NaEuMo2O8 (I-4)
functional: r²SCAN
electron occupation of the 5d subshell per europium atom: 1.1
occupied Eu 5d band center relative to the valence band maximum: -3.11 eV
electron occupation of the 4f subshell per europium atom: 6.2
occupied Eu 4f band center relative to the valence band maximum: -0.94 eV
electron occupation of the 4d subshell per molybdenum atom: 3.4
occupied Mo 4d band center relative to the valence band maximum: -3.90 eV

Al7Ag2La3 (R-3m)
functional: r²SCAN
electron occupation of the 3p subshell per aluminum atom: 2.2
band center ε_3p − E_F of occupied Al states: -2.90 eV

Mg14ZrV (Amm2)
functional: r²SCAN
electron occupation of the 4d subshell per zirconium atom: 3.8
band center ε_4d − E_F of occupied Zr states: -1.17 eV
electron occupation of the 3d subshell per vanadium atom: 4.1
band center ε_3d − E_F of occupied V states: -1.11 eV

SrZn2As2O8 (P21/c)
functional: r²SCAN
electron occupation of the 3d subshell per zinc atom: 9.9
occupied Zn 3d band center relative to the valence band maximum: -3.72 eV
electron occupation of the 4s subshell per arsenic atom: 0.5
occupied As 4s band center relative to the valence band maximum: -8.28 eV
electron occupation of the 4p subshell per arsenic atom: 1.2
occupied As 4p band center relative to the valence band maximum: -4.49 eV

ScLa4Te5 (R-3m)
functional: r2SCAN+rVV10
electron occupation of the 5d subshell per lanthanum atom: 2.2
electron occupation of the 4f subshell per lanthanum atom: 0.2
band center ε_4f − E_F of occupied La states: -1.96 eV
electron occupation of the 3d subshell per scandium atom: 1.9
band center ε_3d − E_F of occupied Sc states: -2.52 eV
electron occupation of the 5s subshell per tellurium atom: 1.6

CuIr2YB (P4/mmm)
functional: r²SCAN
electron occupation of the 2p subshell per boron atom: 2.8
band center ε_2p − E_F of occupied B states: -5.25 eV

ZrLi2Cs2Te4 (C222)
functional: r2SCAN+rVV10
electron occupation of the 5p subshell per cesium atom: 6.0
occupied Cs 5p band center relative to the valence band maximum: -8.48 eV
electron occupation of the 4d subshell per zirconium atom: 2.9
electron occupation of the 5s subshell per tellurium atom: 1.8
occupied Te 5s band center relative to the valence band maximum: -10.09 eV
electron occupation of the 5p subshell per tellurium atom: 4.9

C13H11Cl3O2S4Zn (P-1)
functional: r2SCAN+rVV10
electron occupation of the 3d subshell per zinc atom: 10
occupied Zn 3d band center relative to the valence band maximum: -5.57 eV
electron occupation of the 1s subshell per hydrogen atom: 0.6
occupied H 1s band center relative to the valence band maximum: -6.09 eV
electron occupation of the 2p subshell per carbon atom: 2.7
occupied C 2p band center relative to the valence band maximum: -5.67 eV

AlIrFeNb (F-43m)
functional: r²SCAN
electron occupation of the 3p subshell per aluminum atom: 2.4
band center ε_3p − E_F of occupied Al states: -3.93 eV

NbTa2Te4Se2 (P3m1)
functional: r2SCAN+rVV10
electron occupation of the 5p subshell per tellurium atom: 4.2
band center ε_5p − E_F of occupied Te states: -2.83 eV
electron occupation of the 4p subshell per selenium atom: 4.4
band center ε_4p − E_F of occupied Se states: -3.10 eV

LaBaGe2 (Cmcm)
functional: r²SCAN
electron occupation of the 4s subshell per germanium atom: 1.5
band center ε_4s − E_F of occupied Ge states: -8.35 eV
electron occupation of the 4p subshell per germanium atom: 3.0
band center ε_4p − E_F of occupied Ge states: -2.44 eV

Sn2Zr5Si2 (Cmce)
functional: r²SCAN
electron occupation of the 3p subshell per silicon atom: 2.9
band center ε_3p − E_F of occupied Si states: -3.09 eV

ZrGa3I7 (Cm)
functional: r2SCAN+rVV10
electron occupation of the 4s subshell per gallium atom: 1.9
occupied Ga 4s band center relative to the valence band maximum: -4.10 eV
electron occupation of the 4p subshell per gallium atom: 1.1
electron occupation of the 4d subshell per zirconium atom: 2.7
electron occupation of the 5p subshell per iodine atom: 5.2
occupied I 5p band center relative to the valence band maximum: -2.63 eV

Fe4LuGe2 (Pnnm)
functional: r²SCAN
electron occupation of the 4s subshell per germanium atom: 1.4
band center ε_4s − E_F of occupied Ge states: -9.54 eV
electron occupation of the 4p subshell per germanium atom: 3.3
band center ε_4p − E_F of occupied Ge states: -3.64 eV

C4H12CoN2O6S2 (P21/c)
functional: r2SCAN+rVV10
electron occupation of the 2p subshell per nitrogen atom: 3.9
occupied N 2p band center relative to the valence band maximum: -5.85 eV
electron occupation of the 1s subshell per hydrogen atom: 0.6
occupied H 1s band center relative to the valence band maximum: -6.22 eV
electron occupation of the 3d subshell per cobalt atom: 7.2
occupied Co 3d band center relative to the valence band maximum: -1.79 eV

PdRh2La2 (Immm)
functional: r²SCAN
electron occupation of the 5d subshell per lanthanum atom: 2.1
band center ε_5d − E_F of occupied La states: -2.45 eV
electron occupation of the 4f subshell per lanthanum atom: 0.2
band center ε_4f − E_F of occupied La states: -1.93 eV
electron occupation of the 4d subshell per rhodium atom: 8.3
band center ε_4d − E_F of occupied Rh states: -2.21 eV

CuCs2Br4 (Pnma)
functional: r2SCAN+U+rVV10
electron occupation of the 5p subshell per cesium atom: 6.0
occupied Cs 5p band center relative to the valence band maximum: -6.80 eV
electron occupation of the 3d subshell per copper atom: 9.4
occupied Cu 3d band center relative to the valence band maximum: -3.36 eV
electron occupation of the 4p subshell per bromine atom: 5.6
occupied Br 4p band center relative to the valence band maximum: -1.33 eV

CeLaBr6 (P-6)
functional: r2SCAN+U
electron occupation of the 4p subshell per bromine atom: 5.4
occupied Br 4p band center relative to the valence band maximum: -2.10 eV

Ni4GaGe3 (Pmc21)
functional: r²SCAN
electron occupation of the 3d subshell per nickel atom: 8.9
band center ε_3d − E_F of occupied Ni states: -2.39 eV
electron occupation of the 4s subshell per gallium atom: 1.2
band center ε_4s − E_F of occupied Ga states: -6.94 eV
electron occupation of the 4p subshell per gallium atom: 2.2
band center ε_4p − E_F of occupied Ga states: -4.28 eV

CsRb2Cu2Cl6 (C2/m)
functional: r2SCAN+U+rVV10
electron occupation of the 3p subshell per chlorine atom: 5.7
band center ε_3p − E_F of occupied Cl states: -2.61 eV

U2K3CsTe6 (C2/m)
functional: r2SCAN+rVV10
electron occupation of the 5p subshell per cesium atom: 6.0
band center ε_5p − E_F of occupied Cs states: -8.67 eV
electron occupation of the 3p subshell per potassium atom: 6.0
band center ε_3p − E_F of occupied K states: -14.25 eV
electron occupation of the 6d subshell per uranium atom: 2.4
electron occupation of the 5f subshell per uranium atom: 2.9

InSr (Fdd2)
functional: r²SCAN
electron occupation of the 5s subshell per indium atom: 1.4
band center ε_5s − E_F of occupied In states: -5.26 eV
electron occupation of the 5p subshell per indium atom: 2.8
band center ε_5p − E_F of occupied In states: -1.49 eV

K2H2P2O6·2H2O (P21/c)
functional: r²SCAN
electron occupation of the 3p subshell per potassium atom: 6.0
occupied K 3p band center relative to the valence band maximum: -11.25 eV
electron occupation of the 1s subshell per hydrogen atom: 0.4
occupied H 1s band center relative to the valence band maximum: -6.83 eV
electron occupation of the 3p subshell per phosphorus atom: 1.5
occupied P 3p band center relative to the valence band maximum: -5.14 eV

Fe3HfB2 (P6/mmm)
functional: r²SCAN
electron occupation of the 5d subshell per hafnium atom: 3.0
band center ε_5d − E_F of occupied Hf states: -3.18 eV
electron occupation of the 3d subshell per iron atom: 6.8
band center ε_3d − E_F of occupied Fe states: -2.87 eV
electron occupation of the 2p subshell per boron atom: 2.7
band center ε_2p − E_F of occupied B states: -4.27 eV